With DFT (LDA), we obtain for SrCo2P2 (space group I4/mmm) (+0.8% uniaxial strain along [001]) a density of states N(E) averaged over approximately E_F ± 0.2 eV of 0.917 states/eV per atom and a highest spin magnetic moment among all atomic sites of 0.000 μB.
Calculations on HfTi3AlN3 (space group P-6m2) with rVV10 yield a formation energy of -1.5 eV per atom.
With PET-OMat-S (machine-learned potential), we obtain for ZrSn2N4 (space group Pm) a lowest zone-center optical phonon frequency (negative if imaginary) of -66.86 cm-1.
With mBJ, we obtain for 6H-SiC (ε_biax = +1.6% in the (0001) plane, all other strains zero) (remark: doubtful: the result may have an error that comes from the set-up or the analysis) a harmonic mean of the directional hole effective masses of 0.601 mₑ. Experiment gives SiC (6H, P63mc) a hole mass of 1 m_e (p-type, Hall measurements).
With WC, we obtain for BaSrO2 (space group R-3m) (-3% (0001) biaxial strain) a mean atomic volume of 18 Å³/atom.
With RPBE, we obtain for Ni4GeSi3 (space group R3) a density of states N(E) averaged over approximately E_F ± 0.2 eV of 0.381 states/eV per atom.
Calculations on CaO2 (space group I4/mmm) with DFT (r2SCAN) yield a cell parameter a of 3.268 Å, a unit-cell edge length c of 6.734 Å, a mass density of 3.327 g/cm³ and a mean NN distance of 1.806 Å. When CaO2 (I4/mmm) is measured, a = 5.01 Å (C11, CaC2 type, face-centred tetragonal cell) and the density is 3.23 g/cm³.
Calculations on In2GaAlO6 (space group P-6m2) (under uniaxial strain of +1.6% in the [0001] direction) with SCAN yield a CBM effective mass of 0.24 mₑ.